1. Po₃Se₄ (#15): r2SCAN+rVV10 K0 33 GPa
2. CoNiPt (Ama2): r²SCAN K0 226 GPa